dibismuth tritelluride (Bi$_2$Te$_3$) (Pnma) by r²SCAN+D3(BJ) → lattice parameter a 13.12 Å, cell parameter along the b axis 4.348 Å, cell parameter along the c axis 12.31 Å, calculated density 7.573 g cm⁻³, average nearest-neighbor distance ⟨d$_{NN}$⟩ 2.976 Å, mean interlayer spacing ⟨d⟩ 6.561 Å [measured: Bi2Te3 (tellurobismuthite, R-3m): density = 7.815 g/cm³]
In4GaAlSb6 (C2) by HISS → electronic DOS in a window of about ±0.4 eV centered on the Fermi energy 0.332 states/eV per atom
Zr$_4$CuGa(101) surface (P4/mcc), 4.1 Å thick by HSEsol → theoretical band gap 0.00 eV
Zr$_2$RhAu$_6$(100) surface (C2/m), 12.0 Å thick by DFT (r2SCAN) → work function 4.45 eV